Calculated properties

PBE+U predicts that RbCd3CoF9 (Cc) has a computed E_CBM − E_VBM over the mesh k-points only (may exceed the true E_g, taken as 0 if below 0.1 eV) of 1.35 eV.
PBE+U predicts that La5Os3FeO16 (P-1) has a computed E_CBM − E_VBM over the mesh k-points only (may exceed the true E_g, taken as 0 if below 0.1 eV) of 0.00 eV.